First-principles data

According to PBEsol, SrCaAsBr in #160 has a C13 of 19.32 GPa, a C33 of 46.03 GPa, a C44 of 17.56 GPa, a Hill-averaged Poisson ratio of 0.255, a longitudinal wave velocity of the polycrystalline aggregate of 3.825 km/s and a speed of sound (shear waves, polycrystal) of 2.195 km/s. At the HSE06 level, Li2TlSbO4 in I-42m shows a C13 of 38.12 GPa, a C33 of 60.67 GPa, a C44 of 5.50 GPa, a Hill-averaged Poisson ratio of 0.394, a longitudinal wave velocity of the polycrystalline aggregate of 3.425 km/s and a speed of sound (shear waves, polycrystal) of 1.433 km/s. According to PBEsol, LiZn2InSe4 in I-42m has a C13 of 39.75 GPa, a C33 of 68.87 GPa, a C44 of 26.31 GPa, a Hill-averaged Poisson ratio of 0.318, a longitudinal wave velocity of the polycrystalline aggregate of 3.874 km/s and a speed of sound (shear waves, polycrystal) of 2.001 km/s. At the PBEsol level, Li2Ba2SbAs in P-6m2 shows a C13 of 22.16 GPa, a C33 of 50.81 GPa, a C44 of 29.01 GPa, a Hill-averaged Poisson ratio of 0.203, a longitudinal wave velocity of the polycrystalline aggregate of 3.876 km/s and a speed of sound (shear waves, polycrystal) of 2.366 km/s. At the PBEsol level, ZrInZn₂ in #119 shows a C13 of 73.61 GPa, a C33 of 118.2 GPa, a C44 of 18.01 GPa, a direction-averaged Drude plasma frequency of 5.354 eV, a Drude plasma frequency for light polarized in the basal plane of 5.083 eV and a c-axis unscreened plasma energy of 5.857 eV. At the PBEsol level, Ba₂Ag in #164 shows a C13 of 7.38 GPa, a C33 of 15.62 GPa, a C44 of 4.90 GPa, a direction-averaged Drude plasma frequency of 2.978 eV, a Drude plasma frequency for light polarized in the basal plane of 2.954 eV and a c-axis unscreened plasma energy of 3.024 eV. At the SOGGA11 level, ZrSiC₂ in #156 shows a C13 of 129.2 GPa, a C33 of 234.9 GPa, a C44 of 30.89 GPa, a Hill-averaged Poisson ratio of 0.361, a longitudinal wave velocity of the polycrystalline aggregate of 7.252 km/s and a speed of sound (shear waves, polycrystal) of 3.383 km/s. According to PBEsol, CdBe₆S₇ in #160 has a C13 of 44.05 GPa, a C33 of 202.2 GPa, a C44 of 43.03 GPa, a Hill-averaged Poisson ratio of 0.255, a longitudinal wave velocity of the polycrystalline aggregate of 7.238 km/s and a speed of sound (shear waves, polycrystal) of 4.149 km/s. At the PBEsol level, VRh₂Ga in #123 shows a C13 of 187.1 GPa, a C33 of 314.9 GPa, a C44 of 129.8 GPa, a direction-averaged Drude plasma frequency of 5.735 eV, a Drude plasma frequency for light polarized in the basal plane of 5.421 eV and a c-axis unscreened plasma energy of 6.317 eV. At the PBEsol level, W2Cu in P-3m1 shows a C13 of 161.0 GPa, a C33 of 514.6 GPa, a C44 of 65.79 GPa, a direction-averaged Drude plasma frequency of 5.307 eV, a Drude plasma frequency for light polarized in the basal plane of 4.846 eV and a c-axis unscreened plasma energy of 6.127 eV. According to PBEsol, K₂BaTa₂O₇ in #139 has a C13 of 46.74 GPa, a C33 of 136.9 GPa, a C44 of 33.43 GPa, a Hill-averaged Poisson ratio of 0.264, a longitudinal wave velocity of the polycrystalline aggregate of 5.348 km/s and a speed of sound (shear waves, polycrystal) of 3.028 km/s. According to PBEsol, Ca2ZnY in P4mm has a C13 of 19.95 GPa, a C33 of 47.32 GPa, a C44 of 18.71 GPa, a direction-averaged Drude plasma frequency of 2.373 eV, a Drude plasma frequency for light polarized in the basal plane of 2.371 eV and a c-axis unscreened plasma energy of 2.378 eV. According to WC, KTlI₂ in #160 has a C13 of 12.92 GPa, a C33 of 28.29 GPa, a C44 of 10.59 GPa, a Hill-averaged Poisson ratio of 0.336, a longitudinal wave velocity of the polycrystalline aggregate of 2.140 km/s and a speed of sound (shear waves, polycrystal) of 1.065 km/s. According to HSE06, BaMgBiH in #129 has a C13 of 21.76 GPa, a C33 of 30.28 GPa, a C44 of 27.98 GPa, a Hill-averaged Poisson ratio of 0.214, a longitudinal wave velocity of the polycrystalline aggregate of 3.201 km/s and a speed of sound (shear waves, polycrystal) of 1.930 km/s. At the r2SCAN level, Al₂CTe in #122 shows a C13 of 75.82 GPa, a C33 of 135.4 GPa, a C44 of 87.28 GPa, a Hill-averaged Poisson ratio of 0.243, a longitudinal wave velocity of the polycrystalline aggregate of 6.394 km/s and a speed of sound (shear waves, polycrystal) of 3.728 km/s. At the HSE06 level, BaCoPtP₂ in #119 shows a C13 of 50.79 GPa, a C33 of 98.51 GPa, a C44 of 42.04 GPa, a maximum spin magnetic moment on a single atom of 1.967 μ_B, a Hill-averaged Poisson ratio of 0.245 and a longitudinal wave velocity of the polycrystalline aggregate of 4.155 km/s. At the PBEsol level, Cs2Mg2SbBi in P4mm shows a C13 of 10.61 GPa, a C33 of 24.09 GPa, a C44 of 7.86 GPa, a Hill-averaged Poisson ratio of 0.232, a longitudinal wave velocity of the polycrystalline aggregate of 2.632 km/s and a speed of sound (shear waves, polycrystal) of 1.554 km/s. According to LDA, InAl₄P₃As₂ in #119 has a C13 of 60.23 GPa, a C33 of 115.5 GPa, a C44 of 53.65 GPa, a Hill-averaged Poisson ratio of 0.274, an empirical-model Hv of 6.370 GPa and a longitudinal wave velocity of the polycrystalline aggregate of 6.189 km/s. According to PBEsol, In2Ga2Al3P7 in R3m has a C13 of 42.84 GPa, a C33 of 157.4 GPa, a C44 of 37.44 GPa, a Hill-averaged Poisson ratio of 0.273, an empirical-model Hv of 6.415 GPa and a longitudinal wave velocity of the polycrystalline aggregate of 6.109 km/s. At the PBEsol level, Al₂AsSb in #156 shows a C13 of 30.76 GPa, a C33 of 127.2 GPa, a C44 of 26.05 GPa, a Hill-averaged Poisson ratio of 0.274, an empirical-model Hv of 4.880 GPa and a longitudinal wave velocity of the polycrystalline aggregate of 5.087 km/s. According to rVV10, AlPGeS in P3m1 has a C13 of 15.27 GPa, a C33 of 35.61 GPa, a C44 of 10.73 GPa and a Hill-averaged Poisson ratio of 0.248. According to PBEsol, CsRbZn2P2 in P-3m1 has a C13 of 10.11 GPa, a C33 of 61.63 GPa, a C44 of 16.89 GPa, a Hill-averaged Poisson ratio of 0.222, a longitudinal wave velocity of the polycrystalline aggregate of 4.182 km/s and a speed of sound (shear waves, polycrystal) of 2.501 km/s. According to HISS+SOC, Be₂CdZnTe₄ in #156 has a C13 of 28.05 GPa, a C33 of 122.9 GPa, a C44 of 22.53 GPa, a Hill-averaged Poisson ratio of 0.277, a longitudinal wave velocity of the polycrystalline aggregate of 4.030 km/s and a speed of sound (shear waves, polycrystal) of 2.240 km/s. According to PBEsol, YScO₂H₂ in #115 has a C13 of 82.49 GPa, a C33 of 276.1 GPa, a C44 of 72.24 GPa, a Hill-averaged Poisson ratio of 0.265, a longitudinal wave velocity of the polycrystalline aggregate of 7.647 km/s and a speed of sound (shear waves, polycrystal) of 4.327 km/s. At the N12 level, Ba₂SH₂ in #139 shows a C13 of 20.21 GPa, a C33 of 76.03 GPa, a C44 of 7.27 GPa, a Hill-averaged Poisson ratio of 0.330, a longitudinal wave velocity of the polycrystalline aggregate of 3.548 km/s and a speed of sound (shear waves, polycrystal) of 1.787 km/s. According to PBEsol, Mg2PtPd in P4/mmm has a C13 of 105.3 GPa, a C33 of 140.4 GPa, a C44 of 79.42 GPa, a direction-averaged Drude plasma frequency of 6.864 eV, a Drude plasma frequency for light polarized in the basal plane of 6.299 eV and a c-axis unscreened plasma energy of 7.874 eV. According to PBEsol, RbKSc₂S₄ in #187 has a C13 of 28.06 GPa, a C33 of 100.3 GPa, a C44 of 31.46 GPa, a Hill-averaged Poisson ratio of 0.242, a longitudinal wave velocity of the polycrystalline aggregate of 5.537 km/s and a speed of sound (shear waves, polycrystal) of 3.232 km/s. According to PBEsol, CsRbK2ZnP2 in R3m has a C13 of 9.31 GPa, a C33 of 36.53 GPa, a C44 of 3.93 GPa, a Hill-averaged Poisson ratio of 0.318, a longitudinal wave velocity of the polycrystalline aggregate of 3.061 km/s and a speed of sound (shear waves, polycrystal) of 1.580 km/s. According to LDA, ZnIn₂SnP₄ in #121 has a C13 of 57.06 GPa, a C33 of 109.7 GPa, a C44 of 50.98 GPa, a Hill-averaged Poisson ratio of 0.278, a longitudinal wave velocity of the polycrystalline aggregate of 5.110 km/s and a speed of sound (shear waves, polycrystal) of 2.834 km/s. According to PBEsol, Cu3VS3Se in R3m has a C13 of 33.73 GPa, a C33 of 76.73 GPa, a C44 of 34.22 GPa, a Hill-averaged Poisson ratio of 0.258, a longitudinal wave velocity of the polycrystalline aggregate of 4.332 km/s and a speed of sound (shear waves, polycrystal) of 2.475 km/s. According to PBEsol, Cs₂MoBr₅ in #123 (remark: not the ground state) has a C13 of 7.29 GPa, a C33 of 52.50 GPa, a C44 of 6.04 GPa, a Hill-averaged Poisson ratio of 0.258, a longitudinal wave velocity of the polycrystalline aggregate of 2.258 km/s and a speed of sound (shear waves, polycrystal) of 1.289 km/s. According to PBEsol, Co₃SiAl₂ in #123 has a C13 of 158.8 GPa, a C33 of 277.6 GPa, a C44 of 144.2 GPa, a maximum spin magnetic moment on a single atom of 0.490 μ_B, a Hill-averaged Poisson ratio of 0.278 and a longitudinal wave velocity of the polycrystalline aggregate of 7.278 km/s.